Compound & Case & Functional & Remark & Result \\
\hline
the reactant complex of the gas-phase abstraction Sc(Me-amd)3 + H → Sc(CH3NC(CH2)NCH3)(Me-amd)2 + H2 & doublet; Me-amd: N,N'-dimethylacetamidinate & ωB97X-D3(BJ) & - & scissile C–H bond distance 1.10 Å; Mayer bond order of the reaction's scissile C–H bond 0.94; H–H distance (bond formed in the reaction) 2.93 Å; H–H Mayer bond order (bond formed in the reaction) 0.00 \\
the reactant complex of the gas-phase reaction Ru(cyclo[CHCHCHCHN])(EtCp) + Si(O)(OSiH3)3 → Ru(cyclo[C(CHCH3)CHCHCHCH])(cyclo[CHCHCHCHN]) + Si(OH)(OSiH3)3 & doublet; second reactant: a molecular model of a non-bridging oxygen, which is an Si-O radical; surface modeled: silica & ωB97X-D3(BJ) & - & scissile C–H bond distance 1.10 Å; Mayer bond order of the reaction's scissile C–H bond 0.92; oxygen–hydrogen distance for the bond that the reaction forms 2.60 Å; MBO(O–H) for the bond formed during the reaction 0.00 \\
the reactant complex of the gas-phase abstraction Rh(MeCp)(chd) + Cl → Rh(cyclo[C(CH2)CHCHCHCH])(chd) + HCl & doublet; chd: 1,3-cyclohexadiene & ωB97X-D3(BJ) & - & scissile C–H bond distance 1.10 Å; Mayer bond order of the reaction's scissile C–H bond 0.95; chlorine–hydrogen distance for the bond that the reaction forms 3.48 Å; MBO(Cl–H) for the bond formed during the reaction 0.00 \\
gas-phase abstraction Ni(acac)2 + NH$_{2}$ → Ni(CH$_{3}$C(O)CHC(CH$_{2}$)O)(acac) + NH$_{3}$ & acac: acetylacetonate & ωB97X-D3(BJ) & a ground state's spin is unsure & length of the reacting C–H bond in the first reactant 1.10 Å; Mayer bond order of the first reactant's reacting carbon–hydrogen bond 0.96; Ni Hirshfeld charge (first reactant) 0.42 e; Hirshfeld (stockholder) charge on the carbon atom at the site of reaction in the first reactant -0.12 e \\
transition state of the gas-phase abstraction Sc(Me-amd)3 + CH3 → Sc(CH3NC(CH3)NCH2)(Me-amd)2 + CH4 & doublet path; Me-amd: N,N'-dimethylacetamidinate & ωB97X-D3(BJ) & - & r_C–H (breaking bond) 1.26 Å; Mayer bond order of the scissile carbon–hydrogen bond 0.61; C-H distance (forming bond) 1.48 Å; Mayer bond order of the forming C-H bond 0.42 \\
the transition state of the gas-phase abstraction Ti(N(CH3)2)3Cp + CH3 → Ti(CH3NCH2)(N(CH3)2)2Cp + CH4 & doublet path & ωB97X-D3(BJ) & - & r_C–H (breaking bond) 1.25 Å; Mayer bond order of the scissile carbon–hydrogen bond 0.64; C-H distance (forming bond) 1.51 Å; Mayer bond order of the forming C-H bond 0.39 \\
the gas-phase abstraction Rh(MeCp)(chd) + OH → Rh(cyclo[C(CH2)CHCHCHCH])(chd) + H2O & chd: 1,3-cyclohexadiene & ωB97X-D3(BJ) & - & length of the reacting C–H bond in the first reactant 1.10 Å; Mayer bond order of the first reactant's reacting carbon–hydrogen bond 0.96; Rh Hirshfeld charge (first reactant) 0.33 e; Hirshfeld (stockholder) charge on the carbon atom at the site of reaction in the first reactant -0.11 e \\
reactant complex of the gas-phase abstraction Al(CH3CH(CH3)O)(CH3)2 + CF3 → Al(CH3CH(CH3)O)(CH2)(CH3) + CHF3 & doublet state & ωB97X-D3(BJ) & - & scissile C–H bond distance 1.10 Å; Mayer bond order of the reaction's scissile C–H bond 0.93; carbon–hydrogen distance for the bond that the reaction forms 3.38 Å; MBO(C–H) for the bond formed during the reaction 0.00 \\
prereactive complex in the gas-phase abstraction reaction of Al(CH$_{3}$)$_{3}$ with CF$_{3}$ forming Al(CH$_{2}$)(CH$_{3}$)$_{2}$ and CHF$_{3}$ & doublet state & ωB97X-D3(BJ) & - & scissile C–H bond distance 1.10 Å; Mayer bond order of the reaction's scissile C–H bond 0.93; carbon–hydrogen distance for the bond that the reaction forms 3.39 Å; MBO(C–H) for the bond formed during the reaction 0.00 \\
the reactant complex of the gas-phase abstraction Mo(PhMe)2 + H → Mo(cyclo[C(CH2)CHCHCHCHCH])(PhMe) + H2 & doublet & ωB97X-D3(BJ) & - & scissile C–H bond distance 1.10 Å; Mayer bond order of the reaction's scissile C–H bond 0.96; H–H distance (bond formed in the reaction) 5.10 Å; H–H Mayer bond order (bond formed in the reaction) 0.00 \\
vapor-phase conversion of Ti(CH$_{3}$)Cl$_{3}$ and OH into Ti(CH$_{2}$)Cl$_{3}$ and H$_{2}$O by an abstraction mechanism & - & ωB97X-D3(BJ) & - & length of the reacting C–H bond in the first reactant 1.10 Å; Mayer bond order of the first reactant's reacting carbon–hydrogen bond 0.91; Ti Hirshfeld charge (first reactant) 0.45 e; C Hirshfeld charge (first reactant) -0.24 e \\
gas-phase abstraction Si(CH3)3(N(CH3)2) + CF3 → Si(CH2)(CH3)2(N(CH3)2) + CHF3 & - & ωB97X-D3(BJ) & - & length of the reacting C–H bond in the first reactant 1.10 Å; Mayer bond order of the first reactant's reacting carbon–hydrogen bond 0.92; Hirshfeld (stockholder) charge on the carbon atom at the site of reaction in the first reactant -0.24 e \\
transition state for the oxidative addition reaction Ru(C$_{6}$H$_{6}$) + CH$_{4}$ → RuH(C$_{6}$H$_{6}$)(CH$_{3}$) in the gas phase & singlet pathway, elementary step 2 of 2 & ωB97X-D3(BJ) & spin-contaminated & scissile C–H bond distance 1.32 Å; Mayer bond order of the reaction's scissile C–H bond 0.54; ruthenium–carbon distance for the bond that the reaction forms 2.23 Å; MBO(Ru–C) for the bond formed during the reaction 0.50; ruthenium–hydrogen distance for the bond that the reaction forms 1.66 Å; MBO(Ru–H) for the bond formed during the reaction 0.47 \\
the product complex of the gas-phase abstraction Ta(CH3)3Cl2 + NH2 → Ta(CH2)(CH3)2Cl2 + NH3 & doublet & ωB97X-D3(BJ) & - & scissile C–H bond distance 2.89 Å; Mayer bond order of the reaction's scissile C–H bond 0.00; nitrogen–hydrogen distance for the bond that the reaction forms 1.02 Å; MBO(N–H) for the bond formed during the reaction 0.96 \\
transition state of the gas-phase abstraction SiH(N(CH3)2)3 + CH3 → SiH(N(CH2)(CH3))(N(CH3)2)2 + CH4 & along the doublet reaction coordinate & ωB97X-D3(BJ) & - & r_C–H (breaking bond) 1.28 Å; Mayer bond order of the scissile carbon–hydrogen bond 0.60; C-H distance (forming bond) 1.46 Å; Mayer bond order of the forming C-H bond 0.45 \\
the gas-phase abstraction Ru(cymene)(chd) + CH3 → Ru(cyclo[C(CH(CH3)2)CHCHC(CH2)CHCH])(chd) + CH4 & chd: 1,3-cyclohexadiene, cymene: p-cymene & ωB97X-D3(BJ) & - & length of the reacting C–H bond in the first reactant 1.10 Å; Mayer bond order of the first reactant's reacting carbon–hydrogen bond 0.96; Ru Hirshfeld charge (first reactant) 0.32 e; Hirshfeld (stockholder) charge on the carbon atom at the site of reaction in the first reactant -0.11 e \\